* amorphous mixed oxide of indium, gallium and zinc in the atomic proportions 4:1:1, O atom (bonded to 3 In and 1 Ga at 1.86 to 2.59 Å), melt-quench model no. 4, without defects: r2SCAN with semicore states (remark: such values missed their lab check; a learned potential made the glass) oxygen-17 quadrupolar coupling C_Q -3.23 MHz
* CaZn5 in P6/mmm, No. 191: r2SCAN+SOC (remark: not checked against measurements) ρ₀λ product along a (constant mean free path approximation) 12.5 ×10⁻¹⁶ Ω m², product of bulk resistivity and electron mean free path for current along c, with constant mean free path 11.1 ×10⁻¹⁶ Ω m², ρλ averaged over directions at constant λ 12.0 ×10⁻¹⁶ Ω m²
* gas-phase dissociative electron attachment e⁻ + ZnCp2 → ZnCp + Cp⁻: r2SCAN-D4//ωB97X-D3(BJ) (remark: not checked against measurements) Eth (thermochemical, 0 K) 0.70 eV
* the gas-phase ion-pair formation e⁻ + AlMe2(OiPr) → AlMe2⁺ + OiPr⁻ + e⁻: CCSD(T)//ωB97X-D3(BJ) (remark: not checked against measurements) Eth (thermochemical, 0 K) 9.53 eV
* reaction Ti(N(CH3)2)3(NH3)(Cp)* → Ti(N(CH3)2)3(NH2)(Cp)* + H* on N/Ti-terminated TiN(100): r2SCAN+rVV10//rev-vdW-DF2 (remark: this method puts whole depositions too far uphill) ΔEr (each adsorbed species calculated separately) 0.27 eV
* dissociative electron attachment to gas-phase GeH2(NH3) producing GeH2⁻ and NH3: r2SCAN-D4//ωB97X-D3(BJ) (remark: not checked against measurements) Eth (thermochemical, 0 K) -0.27 eV
* the gas-phase reaction Al(iBu)3 + HF → Al(iBu)2F + isobutane: ωB97M-V//PBE0-D3(BJ) reaction enthalpy at 298 K -194.9 kJ/mol, G(products) − G(reactants) at 298 K and 1 bar -207 kJ/mol, G(products) − G(reactants) at 500 K and 1 bar -217 kJ/mol, G(products) − G(reactants) at 700 K and 1 bar -226 kJ/mol
* HCl + Ge(OH)3(NHGe(OH)3) → Ge(OH)3(NH2) + GeCl(OH)3 (in water), non-ionized species at 1 mol·L⁻¹ in pure water, solvent not modeled explicitly: LC-ωPBE-D3(BJ)/SMD//B3LYP-D4 (remark: checked against only a few measurements) Gibbs free energy of reaction at 25 °C -44.3 kJ/mol